Calculated properties

Si–O bond hydrolysis of Si(OH)F$_2$-OH in water, +3 explicit H2O, pure H2O, associative, not the lowest path found by DLPNO-CCSD(T)/CBS//B3LYP-D4 plus ωB97M-V/SMD solvation (remark: this method missed its lab check; the vibrations don't confirm a saddle) -> Gibbs energy of activation at 25 °C taken as the largest increase from the reactants or any preceding minimum 78.6 kJ mol⁻¹
aqueous cleavage of the Al-O bond of [AlF2(H2O)3-OH2]⁺ by water, water exchange in pure water, 3 additional explicit water molecules by LC-ωPBE-D3(BJ)/SMD//B3LYP-D4 (remark: this method missed its lab check; ωB97M-V's barriers on metals are below measured ones) -> Gibbs energy of activation at 25 °C taken as the largest increase from the reactants or any preceding minimum 32.5 kJ mol⁻¹, log10 of the Eyring rate constant per bond (s⁻¹) in pure water at 25 °C 7.1
aqueous Si-N scission with OH⁻ as the etching species (Si(CH$_3$)(OH)$_2$-NHSiH$_3$ cluster for SiCN), 3 additional explicit H₂O, etchant at 1 mol L⁻¹, alternative pathway (associative) rather than the lowest found by r2SCAN-D4/SMD//B3LYP-D4 (remark: this method missed its lab check; ωB97M-V's Si-N barriers are far below those from measured etch rates) -> Gibbs energy of activation at 25 °C taken as the largest increase from the reactants or any preceding minimum 59.4 kJ mol⁻¹
P-O bond-breaking step in PSG wet etching by aqueous HF (cluster model PO(OH)$_2$-OSi(OH)$_3$), 3 additional explicit H₂O, etchant at 1 mol L⁻¹, alternative pathway (associative) rather than the lowest found by ωB97M-V/C-PCM//B3LYP-D4 (remark: this method missed its lab check) -> Gibbs energy of activation at 25 °C taken as the largest increase from the reactants or any preceding minimum 115.9 kJ mol⁻¹
aqueous-phase Si–N bond breaking by H$_2$SO$_4$ in silicon nitride modeled by the Si(NHSiH$_3$)$_2$F-NHSiH$_3$ cluster, 3 further explicit waters, etchant at 1 mol/L, its parts already together, a second alternative to the lowest path found, associative path by ωB97M-V/C-PCM//B3LYP-D4 (remark: this method missed its lab check; rough, as a constrained structure stands in for a saddle; ωB97M-V's Si-N barriers are far below those from measured etch rates) -> Gibbs energy of activation at 25 °C taken as the largest increase from the reactants or any preceding minimum 45.7 kJ mol⁻¹
splitting of Si(CH$_3$)(OH)$_2$–OSiH$_3$ (a cluster mimicking low-k organosilica) at the Si–O bond by H$_2$SO$_4$ under aqueous conditions, 1 M pre-complexed etchant, +3 explicit H2O, associative route, alternative to the lowest route found by ωB97M-V/SMD//B3LYP-D4 (remark: this method missed its lab check) -> Gibbs energy of activation at 25 °C taken as the largest increase from the reactants or any preceding minimum 82.4 kJ mol⁻¹
aqueous Si-O scission with HF$_2$⁻ as the etching species (Si(OSiH$_3$)$_2$Cl-OSiH$_3$ cluster for SiO$_2$), associative attack at 1 molar etchant, with 3 more water molecules included explicitly by LC-ωPBE-D3(BJ)/SMD//B3LYP-D4 (remark: this method missed its lab check) -> Gibbs energy of activation at 25 °C taken as the largest increase from the reactants or any preceding minimum 53.5 kJ mol⁻¹, log10 k (Eyring, per bond, k in s⁻¹, 25 °C, 1 M etchant) 3.4
the aqueous cleavage of the Si-O bond of Si(CH3)(OH)2-OSi(OH)3 (a cluster model of a low-k organosilicate) by water (helped by H3PO4), 3 further explicit waters, etchant at 1 mol/L, direct path with no adduct by PBE0-D3(BJ)/SMD//B3LYP-D4 (remark: this method missed its lab check) -> Gibbs energy of activation at 25 °C taken as the largest increase from the reactants or any preceding minimum 80.5 kJ mol⁻¹, log10 k (Eyring, per bond, k in s⁻¹, 25 °C, 1 M etchant) -1.3
the aqueous cleavage of the Ge-Ge bond of Ge(GeH3)(OH)2-GeH3 (a cluster model of germanium) by water (helped by H3PO4), 3 further explicit waters, etchant at 1 mol/L, an alternative to the lowest path found, direct path with no adduct by r2SCAN-D4/SMD//B3LYP-D4 (remark: this method missed its lab check; ωB97M-V's barriers for Ge and SiGe are far above those from measured etch rates) -> Gibbs energy of activation at 25 °C taken as the largest increase from the reactants or any preceding minimum 129.3 kJ mol⁻¹
aqueous-phase rupture of the Si–Ge linkage in Si(GeH$_3$)(OH)$_2$-GeH$_3$, a cluster mimicking SiGe, by OH⁻ in the presence of N(CH$_3$)$_4$⁺, microsolvated by 3 additional H2O, c(preassociated etchant) = 1 mol/L, associative path by ωB97M-V/SMD//B3LYP-D4 (remark: this method missed its lab check; ωB97M-V's barriers for Ge and SiGe are far above those from measured etch rates) -> Gibbs energy of activation at 25 °C taken as the largest increase from the reactants or any preceding minimum 50.4 kJ mol⁻¹, log₁₀(k$_{TST}$/s⁻¹) per bond (25 °C, [preassociated etchant] = 1 M) 4.0
the aqueous cleavage of the Si-O bond of Si(C2H5)(OH)2-OSiH3 (a cluster model of a low-k film or a silane's monolayer) by water, 3 further explicit waters, in pure water, associative path by r2SCAN-D4/SMD//B3LYP-D4 (remark: this method missed its lab check) -> Gibbs energy of activation at 25 °C taken as the largest increase from the reactants or any preceding minimum 96.6 kJ mol⁻¹, log10 of the Eyring rate constant per bond (s⁻¹) in pure water at 25 °C -4.1
aqueous reaction Si(NH$_2$)$_2$F-NHSiH$_3$ + HF$_2$⁻ (Si–N scission, SiN_x cluster model), +3 explicit H2O, 1 M etchant, associative route, 2nd alternative to the lowest route found by DLPNO-CCSD(T)/CBS//B3LYP-D4 plus ωB97M-V/SMD solvation (remark: this method missed its lab check; ωB97M-V's Si-N barriers are far below those from measured etch rates) -> Gibbs energy of activation at 25 °C taken as the largest increase from the reactants or any preceding minimum 74.6 kJ mol⁻¹
aqueous Ge-Si scission with HF$_2$⁻ as the etching species (Ge(SiH$_3$)(OH)$_2$-SiH$_3$ cluster for SiGe), 3 additional explicit H₂O, etchant at 1 mol L⁻¹, alternative pathway (direct, no adduct) rather than the lowest found by LC-ωPBE-D3(BJ)/SMD//B3LYP-D4 (remark: this method missed its lab check; ωB97M-V's barriers for Ge and SiGe are far above those from measured etch rates) -> Gibbs energy of activation at 25 °C taken as the largest increase from the reactants or any preceding minimum 152.7 kJ mol⁻¹
aqueous Si-O scission with NH$_2$O⁻ as the etching species (Si(OH)F$_2$-OSiH$_3$ cluster for SiO$_2$), associative attack at 1 molar etchant, with 3 more water molecules included explicitly by PBE0-D3(BJ)/SMD//B3LYP-D4 (remark: this method missed its lab check) -> Gibbs energy of activation at 25 °C taken as the largest increase from the reactants or any preceding minimum 70.0 kJ mol⁻¹, log10 k (Eyring, per bond, k in s⁻¹, 25 °C, 1 M etchant) 0.5
the aqueous cleavage of the Si-Si bond of Si(OH)3-SiH3 (a cluster model of silicon) by H3PO4, 3 further explicit waters, etchant at 1 mol/L, associative path by ωB97M-V/SMD//B3LYP-D4 (remark: this method missed its lab check) -> Gibbs energy of activation at 25 °C taken as the largest increase from the reactants or any preceding minimum 97.9 kJ mol⁻¹, log10 k (Eyring, per bond, k in s⁻¹, 25 °C, 1 M etchant) -4.4, log10 k$_{Eyring}$ (second order, per bond, k in L mol⁻¹ s⁻¹, dilute limit, 25 °C) -4.4
H$_3$PO$_4$-assisted hydrolysis of the Si–Si bond in the silicon cluster model Si(SiH$_3$)$_2$(OH)-SiH$_3$ in aqueous solution, 3 additional explicit H₂O, etchant at 1 mol L⁻¹, alternative pathway (associative) rather than the lowest found by LC-ωPBE-D3(BJ)/SMD//B3LYP-D4 (remark: this method missed its lab check; a structure keeps a stray imaginary mode) -> Gibbs energy of activation at 25 °C taken as the largest increase from the reactants or any preceding minimum 137.1 kJ mol⁻¹